Within BEEF-vdW, NaScTe2 (P63/mmc) is found to have an enthalpy of formation of -1.17 eV/atom.

AgAuBr2Cl2 (P-1) (-4.5% biaxial strain in the (001) plane, other dimensions held) was studied in rVV10 (remark: without LO-TO splitting), where its ω_max(Γ) equals 323 cm⁻¹.

Sr3Ag2Mg2P4 (P-3m1) was studied in GGA-PBEsol, where its minimum optical phonon frequency ω_min at the Γ point (imaginary modes negative) equals 57.04 cm⁻¹.

Ca2HfOS3 (Immm) was studied in MS1, where its enthalpy of formation equals -2.28 eV/atom.

Within GGA-PBEsol, GeSi3 (P-6m2) (-2% biaxial strain in the (0001) plane) is found to have an E_strain of 11.50 meV/atom and an average in-plane normal stress (+ tensile, − compressive) of -4.608 GPa.

In3TaS4 (I-43m) was studied in LDA, where its minimum optical phonon frequency ω_min at the Γ point (imaginary modes negative) equals 19.36 cm⁻¹.

Within r²SCAN, MnZn3Te4 (P-42m) (+0.8% biaxial strain in the (110) plane) is found to have a mean atomic volume of 29.6 Å³/atom.

TaW3 (P4/mmm) was studied in r²SCAN, where its length of lattice vector a equals 4.518 Å, its c equals 3.196 Å, its crystallographic density Dx equals 18.64 g/cm³ and its average nearest-neighbor distance ⟨dNN⟩ equals 2.767 Å.

Within r²SCAN, SrLaIr4Ge4 (Cmmm) is found to have an enthalpy of formation of -0.78 eV/atom.

Within HSE, BaCaZn2Ge2 (P-3m1) (on the lattice of BaCaZn2Sn2) (remark: without LO-TO splitting) is found to have an ω_max(Γ) of 164 cm⁻¹.

InGaP2 (Cm) was studied in MACE-MPA-0 (machine-learned potential), where its enthalpy of formation equals -0.30 eV/atom.

Within rSCAN, MgAl2O4 spinel (Fd-3m) (-0.8% uniaxial strain along [110]) is found to have a computed bandgap of 6.20 eV.

Hf2Nb2PdIn (Pm) was studied in WC (remark: doubtful: the cell and its end members may not have kept one structure), where its excess enthalpy over a mechanical mixture of Cmmm Nb4PdIn and Cmmm Hf4PdIn equals 50.13 meV/atom.

Na2ZnSiS2Se2 (Fmm2) was studied in HSE, where its computed minimum direct band gap equals 2.561 eV.

Within BEEF-vdW, aluminium tantalate (C2/m) is found to have an enthalpy of formation of -2.99 eV/atom.

W3MoN4 (P-6m2) was studied in LAK, where its enthalpy of formation equals -0.10 eV/atom.

Cs2LaBiTe4 (P2/m) was studied in HSE, where its computed bandgap equals 1.94 eV.

Within r²SCAN, InGaAl3As5 (Imm2) is found to have a mean atomic volume of 23.9 Å³/atom.

TaRe (Pm-3m) was studied in PET-OMAD-S (machine-learned potential), where its mean atomic volume equals 15.9 Å³/atom.

TiPtPd2 (Cmcm) was studied in SevenNet-0 (machine-learned potential), where its minimum optical phonon frequency ω_min at the Γ point (imaginary modes negative) equals 52.39 cm⁻¹.

InCu2Bi (Pmmn) was studied in r²SCAN (remark: without LO-TO splitting), where its ω_max(Γ) equals 209 cm⁻¹.

Within TM, Ca3GaO (Pm-3m) (+1.6% biaxial strain in the (001) plane) (remark: doubtful: the k-mesh, or the interpolation on it, may be too coarse) is found to have a mean atomic volume of 22.2 Å³/atom.

Within r2SCAN+D3(BJ), Cs3Cd2Cl7 (I4/mmm) is found to have an enthalpy of formation of -1.94 eV/atom.

LaPtSbO6 (P312) (+1.6% biaxial strain in the (0001) plane, other dimensions held) was studied in r2SCAN+D3(BJ)-ATM, where its computed minimum direct band gap equals 2.760 eV.

NaHClBr (Cm) was studied in r²SCAN (remark: without LO-TO splitting), where its ω_max(Γ) equals 1338 cm⁻¹.

ZrMoS3Te (P3m1) (at 4 GPa) was studied in LDA, where its DOS within ~0.2 eV of EF equals 0.666 states/eV per atom and its largest local magnetic moment (spin contribution) equals 0.000 μB.

Within LDA, AgCuSn (I4/mmm) is found to have a minimum optical phonon frequency ω_min at the Γ point (imaginary modes negative) of 65.67 cm⁻¹.

BaSrCu2As2 (P-3m1) was studied in optB88-vdW, where its DOS within ~0.2 eV of EF equals 0.106 states/eV per atom.

Zn2PbSeS3 (Cm) was studied in r²SCAN, where its enthalpy of formation equals -0.58 eV/atom.

rock-salt TiN (Fm-3m) (-2% biaxial strain in the (111) plane) was studied in MEAM (force field), where its E_strain equals 15.89 meV/atom and its average in-plane normal stress (+ tensile, − compressive) equals -13.88 GPa.

Within GGA-PBEsol, BeCu2GeS4 (I-42m) is found to have a mean atomic volume of 16.8 Å³/atom.

Within SevenNet-l3i5 (machine-learned potential), CaPbCdO2Br2 (Cm) (remark: without LO-TO splitting) is found to have an ω_max(Γ) of 468 cm⁻¹.